At the PBEsol + non-self-consistent spin-orbit coupling on rescaled r²SCAN geometries level, a self-supporting film (orientation (110), thickness 4.01 nm) of Mo (molybdenum) in #229 (18-layer slab at 300 K, current in the [1-1-1] direction) (remark: not checked against measurements) shows a ballistic conductance per width (Fermi level shifted by -0.2 eV) of 61.6 G₀/nm, a ballistic conductance per width (Fermi level shifted by -0.1 eV) of 63.4 G₀/nm, a ballistic conductance per width (Fermi level shifted by +0.1 eV) of 69.8 G₀/nm and a ballistic conductance per width (Fermi level shifted by +0.2 eV) of 76.1 G₀/nm.
At the PBEsol on rescaled r²SCAN geometries level, a self-supporting film (orientation (10-10), thickness 1.12 nm) of MoP (molybdenum phosphide) in #187 (asymmetric slab of 8 atomic layers, P-terminated top surface, T = 300 K, transport along [1-210]) (remark: not checked against measurements) shows a ballistic conductance per width (Fermi level shifted by -0.2 eV) of 8.10 G₀/nm, a ballistic conductance per width (Fermi level shifted by -0.1 eV) of 8.00 G₀/nm, a ballistic conductance per width (Fermi level shifted by +0.1 eV) of 7.61 G₀/nm and a ballistic conductance per width (Fermi level shifted by +0.2 eV) of 7.22 G₀/nm.
At the PBEsol on rescaled r²SCAN geometries level, a self-supporting film (orientation (110), thickness 2.33 nm) of IrAl in #221 (11-layer slab at 300 K, current in the [001] direction) (remark: not checked against measurements) shows a ballistic conductance per width (Fermi level shifted by -0.2 eV) of 15.0 G₀/nm, a ballistic conductance per width (Fermi level shifted by -0.1 eV) of 13.8 G₀/nm, a ballistic conductance per width (Fermi level shifted by +0.1 eV) of 13.0 G₀/nm and a ballistic conductance per width (Fermi level shifted by +0.2 eV) of 13.3 G₀/nm.
According to PBEsol on rescaled r²SCAN geometries, a self-supporting film (orientation (110), thickness 0.67 nm) of W (tungsten) in #229 (3 atomic layers thick, top surface covered by an ordered oxygen overlayer at 7 atoms nm⁻², T = 300 K, current ∥ [001]) (remark: not checked against measurements) has a ballistic conductance per width (Fermi level shifted by -0.2 eV) of 8.37 G₀/nm, a ballistic conductance per width (Fermi level shifted by -0.1 eV) of 7.93 G₀/nm, a ballistic conductance per width (Fermi level shifted by +0.1 eV) of 8.26 G₀/nm and a ballistic conductance per width (Fermi level shifted by +0.2 eV) of 8.44 G₀/nm.
According to PBEsol on rescaled r²SCAN geometries, a free-standing 0.75 nm thick (100) film of RuAl in Pm-3m (5 atomic layers, both faces Al-terminated, with 5.6 N atoms/nm² adsorbed in an ordered layer on the top face, 300 K, current along [010]) (remark: not checked against measurements) has a ballistic conductance per width (Fermi level shifted by -0.2 eV) of 8.02 G₀/nm, a ballistic conductance per width (Fermi level shifted by -0.1 eV) of 7.23 G₀/nm, a ballistic conductance per width (Fermi level shifted by +0.1 eV) of 6.22 G₀/nm and a ballistic conductance per width (Fermi level shifted by +0.2 eV) of 5.52 G₀/nm.
At the PBEsol + non-self-consistent spin-orbit coupling on rescaled r²SCAN geometries level, a self-supporting film (orientation (110), thickness 2.35 nm) of Nb (niobium metal) in #229 (10-layer slab at 300 K, current in the [1-1-1] direction) (remark: not checked against measurements) shows a ballistic conductance per width (Fermi level shifted by -0.2 eV) of 47.8 G₀/nm, a ballistic conductance per width (Fermi level shifted by -0.1 eV) of 45.8 G₀/nm, a ballistic conductance per width (Fermi level shifted by +0.1 eV) of 41.8 G₀/nm and a ballistic conductance per width (Fermi level shifted by +0.2 eV) of 39.1 G₀/nm.
At the RPBE on rescaled r²SCAN geometries level, a self-supporting film (orientation (110), thickness 1.21 nm) of Rh (rhodium metal) in #225 (9 atomic layers thick, top surface covered by an ordered chlorine overlayer at 9.8 atoms nm⁻², T = 300 K, current ∥ [001]) (remark: not checked against measurements; functionals differ widely on its moments; the adsorbed atoms are so close that they probably repel and overlap) shows a ballistic conductance per width of 20.1 G₀/nm, a ballistic conductance per cross-sectional area of 1.27 ×10¹⁵ S/m², a ratio to the bulk's ballistic conductance per area of 0.545, a ratio to the bulk's conductivity (at the same constant relaxation time) of 0.271 and a ratio to the clean film's ballistic conductance (along the same crystal direction) of 0.798.
At the PBEsol + non-self-consistent spin-orbit coupling on rescaled r²SCAN geometries level, a self-supporting film (orientation (100), thickness 0.73 nm) of PtAl in #198 (at 300 K, transport along the less conducting in-plane <100> axis, 6 atomic layers thick, two Al/Pt surfaces each cut 0.92 Å above the adjacent Al/Pt layer) (remark: not checked against measurements) shows a ballistic conductance per width of 4.10 G₀/nm, a ballistic conductance per cross-sectional area of 0.435 ×10¹⁵ S/m², a ratio to the bulk's ballistic conductance per area of 2.20 and a ratio to the bulk's conductivity (at the same constant relaxation time) of 2.00.